Calculated properties

formula & symmetry & functional & remark & ΔE$_f$ [eV per atom] & measured \\
\hline
Fe$_5$Si & No. 164 & mBEEF & doubtful: it includes the strain energy of another functional's geometry & -0.19 & - \\
PtTaSi & No. 62 & vdW-DF-cx & - & -0.72 & - \\
Ir$_4$SiGe & No. 31 & AM05 & doubtful: it includes the strain energy of another functional's geometry & -0.33 & - \\
AlIrNbLi & No. 215 & SCAN & doubtful: it includes the strain energy of another functional's geometry & -0.47 & - \\
PbTiO3 & R-3c & PBEsol & - & -2.35 & PbTiO3 (tetragonal, P4mm): formation enthalpy -1145.2 kJ/mol (298 K) \\
Au$_2$Nb & No. 191 & PBEsol & - & -0.18 & - \\
Mn2Pd5Si & Pbam & MACE-MPA-0 (machine-learned potential) & not the ground state & -0.44 & - \\
MoPt3S8 & C2/m & SOGGA & doubtful: it includes the strain energy of another functional's geometry & -0.39 & - \\